DFT results

boron nitride (No. 216), C_B-Mg_B complex, C1 geometry, q = -2 by PBEsol at r2SCAN's lattice -> mean separation of the defect's carbon atom from 2 neighbouring nitrogen atoms 1.426 Å
clean TiN(100) surface, ordered monolayer of the alcohol C18H38O (R-OH → RO* + ½ H2, R = octadecyl), packing density 3.2 molecules/nm², 2 per supercell by r2SCAN+rVV10 on rev-vdW-DF2 geometries (remark: this kind of calculation missed its lab check; such changes were mostly too negative) -> coating-induced work function change 0.36 eV
clean GaN(10-10) surface, recoil ejection of Ga from the surface, 25° off-normal (outward) kick at a random open azimuth on the Ga atom 0.26 Å under the highest atom, 3-fold Ga-N bonded to the surface, 0.99 nm² surface cell at 0 K by r²SCAN (remark: not checked against measurements) -> vertical dissociation energy for removing a neutral gallium atom at fixed geometry 8.93 eV
rutile stannic oxide (No. 136), Nb_Sn-Zn_Sn complex, charge-state-specific ground-state geometry by HSEsol (remark: not checked against measurements) -> defect relaxation volume for q = 0 -0.1 Å^3
BOC(CH3)(CHC(CH3)(O))/Ir(100) by rev-vdW-DF2 (remark: this method missed its lab check) -> formation energy w.r.t. BH3(g) + H2O(g) + CH4(g) + H2(g) 0.95 eV
Pbcn-phase HfO2 with Mg and W substituting 3.12% and 3.12% of the cations, respectively, fully relaxed Hf30MgWO64 supercell, one special quasi-random structure by r²SCAN (remark: not checked against measurements) -> min(apc, bpc, cpc) 4.893 Å, intermediate pseudocubic lattice parameter 5.214 Å, maximum pseudocubic lattice parameter 5.736 Å
polar o-HfO2 with 18.8% of the cations replaced by Eu and 4.69% of the O sites left vacant as compensation, no applied stress, random alloy modelled by one Hf26Eu6O61 SQS, single-domain, axis convention: 1 the longest axis, 3 parallel to P on the fluorite-referenced branch by HSE (remark: not checked against measurements; the polar phase is strongly distorted; a more distorted form of the stress-free polar phase is lower; functionals disagree widely) -> piezoelectric constant e33 -0.99 C/m²
H out-diffusion at the Si/Ti-terminated C54-TiSi2(131) surface, axes a < b < c, the most weakly bound atom of an adsorbed layer of 9.5 H atoms/nm² (7 per cell), with the others left on the surface, from its most stable site 2.15 to 4.3 Å deep to that up to 2.15 Å deep, no tunneling by rev-vdW-DF2 + harmonic transition-state theory (remark: not checked against measurements) -> log₁₀(k/s⁻¹) at 200 °C 8.0, log₁₀(k/s⁻¹) at 300 °C 8.9, log₁₀(k/s⁻¹) at 400 °C 9.6